fcc elemental gallium | PET-MAD-S 1.6 (machine-learned potential) | B_0 47 GPa; vs experiment: Ga (Cmce): bulk modulus = 56.9 GPa (300 K)
PtAuCu2Zn4 (Pmmm) | PBEsol | mean atomic volume 13.6 Å³/atom
Ni₂Al₅ (I4/mmm), +1.2% [110] uniaxial strain | EAM (force field) | mean atomic volume 13.5 Å³/atom
alpha-titanium | r2SCAN | electronic DOS in a window of about ±0.2 eV centered on the Fermi energy 0.810 states/eV per atom